| Compound | Space group | System | Functional | Remark | Result |
|---|---|---|---|---|---|
| underdense amorphous InGaZnO4 of density 5.24 g/cm³ | - | O atom (neighbours Ga at 1.75 Å (which has 4 O), Zn at 1.90 Å (4 O), In at 2.16 Å (4 O); 3.3 Å from the defect) at an O vacancy with one H 2.5 Å away (charge -1; as H on metal; the missing O was bonded to 2 In and 2 Zn; the metals nearest to the vacant site are In at 1.7 Å, Zn at 1.8 Å, In at 2.1 Å, Zn at 2.3 Å and Ga at 3.4 Å) | HSE06 ΔSCF on r2SCAN geometries | not checked against measurements; a learned potential made the glass; it may ionize in a larger cell; metals trap two of the electrons, and in HSE06 such forms are almost never as stable as charge +1; without the cell's charged background, about 0.2 eV higher per unit of positive charge | EB(O 1s) − ⟨EB(O 1s, defect-free film)⟩ -0.51 eV |
| rhombohedral YOF | R-3m | interstitial Au, with the pure elements as reservoirs | HSE06 | a lower state may be missing; not checked against measurements | defect formation energy E^f for a mid-gap Fermi level 5.56 eV; equilibrium charge state for a mid-gap Fermi level 1 e; E_form at the VBM (q = +4) -0.93 eV; E_form at the VBM (q = +3) -0.65 eV; E_form at the VBM (q = +1) 2.24 eV |